DFT results

[transition-state theory on optB88-vdW//r2SCAN+rVV10] bare Ru(0001), reaction [C4H7O2]* + HfCp(NMe2)3 → NMe2* + [C4H7O2]Hf(C5H5)(NMe2)2* (HfCp(NMe2)3 = (cyclopentadienyl)tris(dimethylamido)hafnium) at a full inhibitor layer of butanoic acid (bound by nPrCOOH → C4H7O2* + ½ H2; 6.3 per nm²), less one molecule per cell,, 1.57 nm² cell, gas at 10 Pa (remark: not checked against measurements; a structure isn't fully relaxed; a surface atom is drawn up, over an unknown barrier; from a constrained structure, not a true saddle; its electronic state is in doubt; the final products' energy is unknown; with estimated vibrations): log10 of net reaction events per site per second at 150 °C, disregarding competing reactions = -75.2, log10 of net reaction events per site per second at 250 °C, disregarding competing reactions = -62.2, log10 of net reaction events per site per second at 350 °C, disregarding competing reactions = -53.3
[ωB97M-V//r2SCAN+rVV10 with a CCSD(T) cluster correction] alpha-cristobalite SiO₂ (101) surface bearing 4.9 F per square nanometre, ligand transfer F* + Hacac → acac* + HF, which hands acac to a top Si atom (originally bonded to 3 O and 1 F), cell area 1.63 nm² (remark: not checked against measurements; the product has a lower form): energy change of reaction, separated reactants to products after desorption = 0.64 eV, energy to desorb the gaseous product = 0.38 eV
[DFT (r2SCAN)] Cd-substituted InAs (F-43m, 1.56% Cd occupancy on the In site, 2.8×10²⁰ cm⁻³), host at its undoped r2SCAN+rVV10 lattice constants, with regularly spaced neutral dopants (remark: the same calculation in HSE06 missed its lab check): relative SOC shift of the hole optical mass in the pristine crystal under equivalent rigid-band hole doping = 21 %
[HSE06 on r2SCAN geometries] amorphous In-Ga mixed oxide with a molar In-to-Ga ratio of 1:2, O atom (bonded to 3 Ga; 2.45 Å from the defect) at an O vacancy holding two H (charge 0; as two H on metals; the missing O was bonded to 4 Ga; nearest metals Ga at 1.6 Å, Ga at 2.1 Å, Ga at 2.3 Å, Ga at 2.3 Å and Ga at 3.2 Å) (remark: such values missed their lab check; a learned potential made the glass): ¹⁷O quadrupole coupling C_Q (eQV_zz/h) = 5.77 MHz
[hybrid DFT (HSE06)] CaF2 (space group Fm-3m), Si on F's site: nearest-neighbour Si–F distance, charge state +1 = 1.83 Å, magnitude of the Si displacement from its lattice site for defect charge +1 = 1.85 Å, nearest-neighbour Si–F distance, charge state 0 = 2.14 Å, magnitude of the Si displacement from its lattice site for defect charge 0 = 1.49 Å, nearest-neighbour Si–Ca distance, charge state -1 = 2.56 Å, magnitude of the Si displacement from its lattice site for defect charge -1 = 0.76 Å
[r2SCAN+rVV10] clean tungsten (110) surface, reaction WF5* → WF4* + F* (further dissociation; following WF6 → WF5* + F*; the grafted W is bonded to four W of the surface), surface supercell of 1.13 nm² (remark: not checked against measurements): activation barrier = 0.25 eV, ΔE‡_rev = 0.79 eV
[PBE0-D3(BJ)//ωB97X-D3(BJ)] gaseous Co(MeCp)(CO), name: carbonyl(methylcyclopentadienyl)cobalt (remark: not checked against measurements; the double hybrid and the other functionals disagree): electron affinity (vertical) = 0.33 eV
[B3LYP-D4/C-PCM] the first transition state in the aqueous cleavage of the Ge-O bond of GeCl3-OGeH3 (a cluster model of GeO2) by water, 3 further explicit waters, in pure water, associative path; at this point: Ge-O forms (remark: the vibrations don't confirm a saddle): Ge–O(leaving group) distance = 1.741 Å, absolute value of the imaginary frequency = 20 1/cm, internuclear distance of the nascent Ge–O bond = 2.952 Å, attack angle relative to the bond to the leaving group = 74 degrees
[ωB97M-V//ωB97X-D3(BJ)] gaseous CHCl2I, name: dichloroiodomethane (remark: not checked against measurements): electron affinity (vertical) = 0.10 eV, AEA (anion consists of loosely bound fragments) = 1.53 eV
[HSE06-D3(BJ)//r2SCAN+rVV10] (2×1)-reconstructed Si(100) carrying one H on every dimer atom, etch step Cl(g) → Cl (on its neighbour Si), with none of the surface's bonds parted (the first reaction of Cl• near the Si-Si back bond of (*Si)2SiCl2; once the site has reacted with 1 HCl), cell area 1.18 nm² (remark: not checked against measurements; a structure isn't fully relaxed; its electronic state is in doubt; without the halogen atom's spin-orbit coupling): reaction energy from the separated reactants to the product = -1.39 eV
[LAK on r2SCAN geometries] 3C-SiC (F-43m) with N on 3.7% of the C sites (1.8×10²¹ cm⁻³), periodic array of neutral dopants, at the undoped r2SCAN lattice, no spin-orbit coupling (remark: the same calculation in HSE06 missed its lab check): ε_F − ε_v = 2.760 eV, electron Drude effective mass = 0.391 m₀, unscreened plasma frequency = 2.51 eV
[DFT (r2SCAN)] Si2N2O (space group Cmc21), Ge on Si's site, charge 0 (remark: such values missed their lab check): O 1s initial-state CLS (binding-energy scale, perfect-crystal reference) of one atom at a distance of 3.3 Å from the defect centre = 0.04 eV, N 1s initial-state CLS (binding-energy scale, perfect-crystal reference) of one atom at a distance of 3.5 Å from the defect centre = 0.05 eV, N 1s initial-state CLS (binding-energy scale, perfect-crystal reference) of one atom at a distance of 4.4 Å from the defect centre = -0.07 eV
[harmonic transition-state theory on r2SCAN+rVV10//rev-vdW-DF2] the reaction Ru(acac)2(CO)2* + H* → Ru(acac)(CO)2* + Hacac* on Al-terminated RuAl(100), Hacac: acetylacetone (enol), acac: acetylacetonate (remark: the same calculation in rev-vdW-DF2 missed its lab check on barriers; the barrier may be too low, as DFT didn't follow the whole path; the barrier may be far too high, as the path may not begin at the reactant's lowest pose; only an estimate, as no saddle converged): log10 of the site-normalized forward rate constant in s⁻¹ at unit coverages, 200 °C = 4.1, log10 of the site-normalized forward rate constant in s⁻¹ at unit coverages, 300 °C = 6.2, log10 of the site-normalized forward rate constant in s⁻¹ at unit coverages, 400 °C = 7.7, log10 of the backward rate constant in site⁻¹ s⁻¹ at 300 °C and unit coverages = -12.8
[transition-state theory with Eckart tunneling on PBE0-D3(BJ)//ωB97X-D3(BJ)] gas-phase protolysis Ir(EtCp)(cod) + HI → Ir(cod)I + EtCpH, EtCpH: 1-ethylcyclopentadiene, cod: 1,5-cyclooctadiene (remark: the same calculation in ωB97M-V missed its lab check on rates): base-10 logarithm of the limiting high-pressure rate constant k_∞ in cm³ molecule⁻¹ s⁻¹ at 100 °C = -21.4, base-10 logarithm of the limiting high-pressure rate constant k_∞ in cm³ molecule⁻¹ s⁻¹ at 200 °C = -19.8, base-10 logarithm of the limiting high-pressure rate constant k_∞ in cm³ molecule⁻¹ s⁻¹ at 300 °C = -18.8, base-10 logarithm of the limiting high-pressure rate constant k_∞ in cm³ molecule⁻¹ s⁻¹ at 400 °C = -18.1
[transition-state theory on ωB97M(2)//PBE0-D3(BJ)] gas-phase reaction WEt6 + NH3 → WEt5(NH2) + C2H6 (remark: not checked against measurements; the barrier from the reactants' complex may be much higher): log10 of the pseudo-first-order rate constant in s⁻¹ at 100 Pa of co-reactant and 200 °C = -6.4, log10 of the pseudo-first-order rate constant in s⁻¹ at 100 Pa of co-reactant and 300 °C = -4.9, log10 of the pseudo-first-order rate constant in s⁻¹ at 100 Pa of co-reactant and 400 °C = -3.7
[PBEsol + non-self-consistent spin-orbit coupling on rescaled r2SCAN geometries] osmium (Os) (space group #194), suspended (112̄0)-oriented film, 0.69 nm in thickness,, 5-layer slab: N(E_F) = 1.17 states/(eV atom)
[vdW-DF2] EtNH2 adsorbed on bare Rh(111), molecular adsorbate, areal density 1.01 nm⁻² (remark: the same calculation in r2SCAN+rVV10 missed its lab check): adsorption energy, negative when adsorption is favourable = -1.06 eV
[harmonic transition-state theory on rev-vdW-DF2] reaction CH* → C* + H* on Al-terminated θ-CuAl2(001) (remark: this method missed its lab check on barriers): log10 of the rate constant of the forward reaction in s⁻¹ at 200 °C = -8.6, log10 of the rate constant of the forward reaction in s⁻¹ at 300 °C = -4.7, log10 of the rate constant of the forward reaction in s⁻¹ at 400 °C = -2.0, log10 of the backward rate constant in site⁻¹ s⁻¹ at 300 °C and unit coverages = 3.8
[DFT (r2SCAN)] In-Ga-Zn oxide (amorphous, 4:2:3 metal atomic ratio), O atom (bonded to 4 In; 3.58 Å from the defect) at an O vacancy (charge 0; the missing O was bonded to 1 In, 1 Ga and 1 Zn; nearest metals Ga at 1.5 Å, Zn at 1.6 Å, In at 2.1 Å, In at 3.2 Å and In at 3.4 Å) (remark: such values missed their lab check; a learned potential made the glass): ¹⁷O quadrupole coupling C_Q (eQV_zz/h) = 1.81 MHz, asymmetry η_Q of the quadrupole coupling tensor = 0.68
[DFT (r2SCAN)] interstitial oxygen in amorphous indium zinc oxide (In:Zn = 1:3), Fermi energy at E_C, chemical potential set by ½O₂ (remark: a learned potential made the glass; not checked against measurements, and a related check on crystals missed): site-to-site variation (standard deviation) of ΔH_f for the defect with charge 0 = 0.12 eV, site-to-site variation (standard deviation) of ΔH_f for the defect with charge -2 = 0.26 eV
[LAK on r2SCAN geometries] amorphous InGaZnO4 of low density (5.24 g/cm³), O atom (bonded to 1 In, 1 Ga and 1 Zn at 1.85 to 2.08 Å), defect-free, quenched sample 6 (remark: such values missed their lab check; a learned potential made the glass): ¹⁷O quadrupole coupling C_Q (eQV_zz/h) = 4.63 MHz
[ωB97X-D3(BJ)] entrance-channel complex of the gas-phase RhCl(CO)₂ + H → Rh(CO)₂ + HCl abstraction, S = 1/2: ΔS with respect to the free reactants at 298 K and 1 bar = -95.9 J/(mol K), r_Rh–H (extra reactant–reactant bond) = 1.56 Å, Rh–H Mayer BO (additional inter-reactant bond) = 0.92, Hirshfeld charge of the first reactant fragment = 0.08 e, net spin population on the first reactant fragment = 0.97
[PBEsol on r2SCAN+rVV10 geometries] the 180° domain wall on (10-10) in wurtzite Al0.741Ca0.130Si0.130N, the zigzag inversion boundary IDB*, one random arrangement of 216 sites (remark: not checked against measurements): areal energy density of the domain wall = 156 mJ/m², average barrier to domain-wall displacement by one step with the wall constrained to stay planar = 554 mJ/m²
[harmonic transition-state theory on rev-vdW-DF2] the reaction Ni(C2H5)Cl* → NiCl* + C2H5* on Ni(111) (remark: this method missed its lab check on barriers): log10 of the rate constant of the forward reaction in s⁻¹ at 200 °C = 7.0, log10 of the rate constant of the forward reaction in s⁻¹ at 300 °C = 8.0, log10 of the rate constant of the forward reaction in s⁻¹ at 400 °C = 8.7, log10 of the backward rate constant in site⁻¹ s⁻¹ at 300 °C and unit coverages = 10.9